Compound  Space group  System  Theory  Remark  Result
Pca2_1 HfO2:Sn with 6.25% Sn on the cation sublattice and 1.56% uncompensated O vacancies on the O sublattice  -  stress-free, one quasi-random Hf30Sn2O63 cell, uniform polarization reversal with the polar and spacer layers swapping roles  DFT (r2SCAN)  the same calculation in r2SCAN+rVV10 missed its lab check; real films switch at far lower fields  ideal coercive field from the steepest point of the switching energy profile, forward 15.2 MV/cm; intrinsic Ec from the steepest slope of the path (backward) 16.3 MV/cm
amorphous SiO2 with 4.1 OH/nm²  -  reaction [C2H3O2]* + MoOF4 → F* + [C2H3O2]MoOF3 at a full inhibitor layer of acetic acid (bound by AcOH + OH* → C2H3O2* + H2O; 3.4 per nm²), 1.45 nm² cell, gas at 10 Pa  transition-state theory on rev-vdW-DF2//r²SCAN+rVV10  not checked against measurements; from a constrained structure, not a true saddle; one patch of a glass that a learned potential made; the slab has a lower form; with estimated vibrations  Arrhenius activation energy at 400 °C, relative to the adsorbed state 0.72 eV; log10 of the first-order rate constant for reaction of the adsorbed species, in s⁻¹, at 400 °C 7.9; log10(k_−1/s⁻¹) for the reverse step at 400 °C 7.1; log10 of the reactive sticking coefficient at 400 °C -3.6
HfO2  Pca21  Ta on Hf's site  DD-RSH-CAM  -  minimum Ta–O interatomic distance in charge state -3 2.03 Å; off-center distance of the Ta dopant, charge state -3 0.72 Å; minimum Ta–O interatomic distance in charge state -5 2.08 Å; off-center distance of the Ta dopant, charge state -5 0.67 Å
amorphous InGaZnO4 (cooled at 270 K/ps)  -  Ga atom (bonded to 5 O; 3.36 Å from the defect) at interstitial H (charge -1; as H on metal; nearest metals Ga at 1.5 Å, Zn at 2.5 Å, In at 2.6 Å, Zn at 2.9 Å and In at 3.3 Å)  DFT (r2SCAN)  such values missed their lab check; a learned potential made the glass; usually not the lowest form at this charge  ⁷¹Ga quadrupole coupling C_Q (eQV_zz/h) 11.4 MHz; EFG tensor asymmetry 0.85